Simulation summary

r2SCAN molecular dynamics predicts that one impact of a neutral 15 eV Ar atom on bare monoclinic HfO2(-111) (incident along the normal, aimed at a point 0.1 Å from the highest Hf atom, on a line that passes 1.69 Å from O at the top and 0.10 Å from Hf 0.9 Å below the top, slab at 0 K, depths below the host's highest atom, negative above it) (remark: one trajectory, not a mean) has a kinetic energy carried by the projectile 1.3 fs into the trajectory of 15.02 eV, a kinetic energy carried by the projectile 8.9 fs into the trajectory of 15.04 eV, a kinetic energy carried by the projectile 16.6 fs into the trajectory of 14.96 eV, a kinetic energy carried by the projectile 24.3 fs into the trajectory of 14.10 eV, a kinetic energy carried by the projectile 32.7 fs into the trajectory of 7.45 eV and a kinetic energy carried by the projectile 38.4 fs into the trajectory of 0.34 eV.
RPBE//rev-vdW-DF2 predicts that the reaction of adsorbed Al(CH₃CH(CH₂)CH₃)3 with adsorbed IrCl(CO)₃ to give adsorbed Al(CH₃CH(CH₂)CH₃)3Cl and Ir(CO)₃ on the Al/Ir-terminated (110) surface of IrAl (remark: this method puts whole depositions too far uphill; a bond is so stretched that an adsorbate may be little more than its pieces) has a reaction energy relative to isolated adsorbed species, without coadsorbate interactions of -0.84 eV.
LDA on rescaled PBEsol geometries predicts that the [11̄1] step on the (110) surface of Ta in Im3̄m (unreconstructed, monatomic step, from vicinal (4 3 1̄), terrace width 9.4 Å) (remark: the same calculation in r2SCAN+rVV10 missed its lab check) has an E_step per period along the step of 526 meV and a step line energy of 186.5 meV/Å.
RPBE//rev-vdW-DF2 predicts that (CH₃)₃CNH on Si-terminated tetragonal WSi₂(112) (remark: the same calculation in rev-vdW-DF2 missed its lab check) has an E_form (ref. CH₄(g), NH₃(g), H₂(g)) of 2.79 eV.
harmonic transition-state theory on RPBE//rev-vdW-DF2 gives the decomposition of Si₃H₈* to SiH₃SiHSiH₃* + H* over silicon-terminated tetragonal MoSi₂(112) with preadsorbed oxygen (12.1 atoms/nm²) (slab area 1.24 × 10⁻¹⁴ cm² per cell) (remark: the surface itself rearranges; the layer has a lower arrangement that the search missed; may include a further rebuilding of the surface) a log10 of the backward rate constant in site⁻¹ s⁻¹ at 300 °C and unit coverages of 3.6.
ωB97M-V/C-PCM//B3LYP-D4 predicts that the Ge-Ge oxidation step for SiGe in aqueous H₂O₂ (cluster model: GeH(GeH₃)(SiH₃)-GeH₃) (3 extra explicit waters, c(etchant) = 1 mol/L, oxidation in one step) (remark: this method missed its lab check; probably too high, as this functional overestimates saddles with a long O-O bond) has a Gibbs energy of the transition state relative to the separated reactants (2 Ge-O bonds form, Ge-Ge breaks, O-O breaks and H transfer, 25 °C) of 185.8 kJ/mol.
HSE06 on r2SCAN geometries (VASP) predicts that Si-site Bi at the (111) ESF in Si in Fd3̄m (net charge +1, measured from its energy on the bulk site) (remark: not checked against measurements) has an E_seg (cubic stacking, 1.2 Å from the fault midplane) of 0.007 eV and a site energy at 2.0 Å from the fault center (hexagonal stacking) of -0.065 eV.
B3LYP-D4/C-PCM gives the third transition state in the aqueous cleavage of the Si-O bond of Si(CH3)(OH)2-OSiH3 (a cluster model of a low-k organosilicate) by HF with H3PO4 (3 further explicit waters, etchant at 1 mol/L, its parts already together, associative path; at this point: Si-O breaks) an internuclear distance of the scissile Si–O bond to the leaving group of 2.321 Å and a magnitude of the imaginary wavenumber of 118 1/cm.
r2SCAN + SOC + Boltzmann transport with a constant mean free path predicts that PdBe12 in I4/mmm (r2SCAN structure) (remark: not checked against measurements) has an orbital contribution to the transverse MR ratio (3-axis avg., B·λ = 100 T·nm) of 1.4 %, an orbital contribution to the transverse MR ratio (3-axis avg., B·λ = 1000 T·nm) of 45 %, an orbital magnetoresistance with field parallel to current (average of three axes, B times mean free path = 100 T nm) of 0.33 % and an orbital magnetoresistance with field parallel to current (average of three axes, B times mean free path = 1000 T nm) of 7.9 %.
r2SCAN+rVV10 gives polar orthorhombic (Pca21) Hf₀.₅Zr₀.₅O₂ (epitaxial constraint: polar phase (111), biaxial strain +2%, orientation of lowest energy for this phase, 1 SQS, Hf₁₆Zr₁₆O₆₄) a mean Hf charge state from Bader partitioning, positive for electron loss of 2.73 e, a mean Zr charge state from Bader partitioning, positive for electron loss of 2.69 e and a mean O charge state from Bader partitioning, positive for electron loss of -1.36 e.
rev-vdW-DF2//r2SCAN+rVV10 gives the reaction O-H* + Mo(cht)(CO)3 → O-Mo(CO)3(cht·H)* (Mo(cht)(CO)3 = tricarbonyl(cycloheptatriene)molybdenum) at a full inhibitor layer of acetic acid (bound by AcOH + OH* → C2H3O2* + H2O; 3.4 per nm²) on amorphous SiO2 with 4.1 OH per nm² (1.45 nm² cell) (remark: not checked against measurements; one patch of a glass that a learned potential made; the slab has a lower form) a saddle-point energy relative to the isolated reactants of 1.26 eV, an activation barrier from the adsorbed state of 1.90 eV, a shift of the transition-state energy by the inhibitor, inhibited less uninhibited surface, each at its best site of 1.22 eV and a reaction energy to the adsorbed products, relative to the separated reactants of 0.99 eV.
rev-vdW-DF2 predicts that cyclo[CH(SiI)CHCHCHCH]* → cyclo[CH(Si)CHCHCHCH]* + I* on the Si-terminated (101̄2) surface of TaSi₂ (remark: this method missed its lab check; the barrier may be too low, as DFT didn't follow the whole path) has a barrier height from the adsorbed reactant to the transition state of 0.10 eV.
DFT-PBEsol predicts that adsorbed atomic O on the (0001) surface of Ru in P63/mmc (unreconstructed, with the A step (close-packed, with a square microfacet), on the vicinal (01-19) surface with terraces 10.5 Å wide on average, between A and B steps in turn, one O per 8.1 Å of step, with O at the step, bonded to 2 Ru of the step's edge) (remark: not checked against measurements; on a coarse k-mesh; may be a saddle) has a relative energy (lowest-energy step site set to zero) of 0.18 eV.
transition-state theory on optB88-vdW//r2SCAN+rVV10 (no better than guessing on published processes) predicts that the initial uptake of (cyclopentadienyl)trimethoxohafnium after the inhibitor aniline (100 Pa; a full layer wherever it stays) on bare W(110) versus amorphous Si3N4 with 4.3 NH2 and 4.3 NH per nm² (precursor at 10 Pa) (remark: r2SCAN+rVV10 missed its lab check on sticking probabilities; first steps on ideal surfaces, not a film's selectivity; one patch of a glass that a learned potential made; the slab has a lower form; this approach missed its lab check on selectivity; uptake on W(110) is rough) has a log10 of the W(110)/Si₃N₄ uptake rate ratio at 150 °C of -0.6, a log10 of the W(110)/Si₃N₄ uptake rate ratio at 250 °C of -1.5 and a log10 of the W(110)/Si₃N₄ uptake rate ratio at 350 °C of -1.7.
DFT-HSE06 gives interstitial copper (Cuᵢ) diffusion in cassiterite (SnO₂) (path: the lowest for long-range travel along one line, charge +2) (remark: the supercell may bias an open shell's anisotropy; not checked against measurements) a lowest principal value of the migration dipole tensor, P_saddle − ⟨P_ground⟩ with the ground state averaged over its orientations (positive when it dilates the lattice) of 0.6 eV, an intermediate principal component of the activation elastic dipole, saddle point minus orientation-averaged ground state (positive if it expands the crystal) of 1.3 eV and a max. principal value of the migration dipole tensor, transition state minus orientational average of the ground state (> 0 for expansion) of 1.3 eV.
r2SCAN + dilute-defect thermodynamics predicts that Si vacancy in Hf2Si in I4/mcm (remark: this method missed its lab check on diffusion in compounds) has an E_f^eff (300 °C, stoichiometric) of 2.70 eV, an apparent defect formation energy at 300 °C, 0.2 at.% excess Hf of 0.08 eV and an apparent defect formation energy at 300 °C, 0.2 at.% excess Si of 4.50 eV.
transition-state theory on r2SCAN+rVV10 with PBEsol's prefactor gives one adsorbed cobalt atom at a step with a triangular microfacet (B type) on the (111) surface of rhodium (remark: this method missed its lab check on barriers; the slab's magnetism may be an artefact) a hop frequency per pathway for crossing the descending step at 25 °C of 170 s⁻¹, a hop frequency per pathway for crossing the descending step at 100 °C of 19000 s⁻¹, a hop frequency per pathway for crossing the descending step at 250 °C of 4.1e+06 s⁻¹ and a hop frequency per pathway for crossing the descending step at 400 °C of 7.9e+07 s⁻¹.
scalar-relativistic r2SCAN predicts that an isolated Ca⁰–Sn⁰ atom pair (μ < 0 if Sn is δ−, lowest-energy electronic solution found) has a dipole moment with the atoms 1.2 Å apart of -7.44 D, a dipole moment with the atoms 1.3 Å apart of -7.50 D, a dipole moment with the atoms 1.4 Å apart of -7.48 D, a dipole moment with the atoms 1.5 Å apart of -7.46 D, a dipole moment with the atoms 1.6 Å apart of -7.48 D and a dipole moment with the atoms 1.8 Å apart of -7.63 D.
CCSD(T)//ωB97X-D3(BJ) gives gaseous MgCpBr (name: bromo(cyclopentadienyl)magnesium) (remark: not checked against measurements) a vertical ionization energy of 9.24 eV, an adiabatic ionisation energy of 8.83 eV, an EA (adiabatic) of 0.38 eV and a VDE of the anion of 1.25 eV.
optB88-vdW//rev-vdW-DF2 predicts that MoO₂Br₂* → MoO₂Br* + Br* on Mo(110) already carrying 5.3 × 10¹⁴ H adatoms/cm² (slab area 1.12 × 10⁻¹⁴ cm² per cell) (remark: the same calculation in rev-vdW-DF2 missed its lab check on clean surfaces' barriers) has an apparent activation barrier, referenced to the gas-phase reactant of -4.86 eV and a transition-state destabilisation relative to the clean surface, both energies referenced to the gas (positive = less stable) of 0.26 eV.
r2SCAN-D4/SMD//B3LYP-D4 with 12 explicit outer waters gives the ligand exchange [Sn(OH)₄(H₂O)₂] + HSO₄⁻ + H⁺ → [Sn(SO₄)(OH)₂(H₂O)₃] + H₂O in water (ligand, in any protonation state: sulfate) (remark: not checked against measurements, and ωB97M-V/SMD's mean absolute error on binding constants is 1.8 log units) a log_10 K (25 °C) of 2.4.
r2SCAN+rVV10 predicts that tetrakis(ethylmethylamido)hafnium adsorbed on a full inhibitor layer of butanethiol (bound by BuSH → C4H9S* + ½ H2; 6.1 per nm²), less one molecule per cell, on Cu(111) (clean surface) (1.48 nm² of surface per supercell) (remark: not checked against measurements) has an adsorption energy of the intact molecule, negative when bound of -0.68 eV.
ωB97M-V/SMD//B3LYP-D4 predicts that the second transition state in the aqueous cleavage of the Si-O bond of Si(OH)-O at a corner of the prism Si6O9, on the edge between its two triangles, whose other corners bear H (a cluster model of SiO2) by HF with H3O⁺ (3 further explicit waters, etchant at 1 mol/L, its parts already together, associative path; at this point: Si-O breaks and H transfer) has a Wiberg bond order between the central Si and the leaving O of 0.38, an IAO atomic charge at the Si centre of 1.92 e and a q_IAO(leaving O) of -0.90 e.
CCSD(T)//ωB97X-D3(BJ) gives the gas-phase dissociation Et2O → CH3CH2OCH2 + CH3 (parent molecule: diethyl ether) (remark: not checked against measurements) an energy required to break the bond at T = 0 K of 3.67 eV.